{"formula": "alpha-VSr2O4(100) surface", "sg": "I4/mmm", "case": "5.7 Å thick", "xc": "MACE-MPA-0 (machine-learned potential)", "surface energy [J/m²]": 0.92}
{"formula": "Ga6AsSb5", "sg": "C2", "case": "neutral F interstitial defect (F_i), 36-atom cell, μi = μi(pure element)", "xc": "SevenNet-0 (machine-learned potential)", "formation energy [eV]": -2.02}
{"formula": "CdCuGd(10-10) surface", "sg": "P-62m", "case": "6.4 Å thick", "xc": "HSE03", "remark": "doubtful: it includes the strain energy of another functional's geometry", "surface energy [J/m²]": 1.25}
{"formula": "VTa3Hf2C6", "sg": "P3m1", "case": "Sc on the Hf site (Sc_Hf) (site 2 of 2), sublattice concentration 1/8", "xc": "r²SCAN", "density of states within about 0.4 eV of the Fermi level [states/eV per atom]": 0.275}